Compound & Case & Theory & Remark & VBM relative to wurtzite, aligned at the anions [eV] & Conduction band edge position relative to the wurtzite conduction band edge, aligned at the anions [eV] \\
\hline
rock salt GaN with Ca on 25% of the cation sites and Nb on 12.5% of the cation sites & stress-free, one quasi-random Ga30Ca12Nb6N48 cell & HSE06 on r²SCAN+rVV10 geometries & not checked against measurements & -0.34 & 0.06 \\
aluminum-doped, cation-deficient ZnO, hexagonal BN-like polymorph with planarity enforced, 4.17% dopant and 2.08% compensating vacancies on cation sites & relaxed lattice parameters and positions (zero stress), one Zn₄₅Al₂O₄₈ SQS, no configurational averaging & HSE06 on r²SCAN+rVV10 geometries & not checked against measurements & -0.37 & 0.04 \\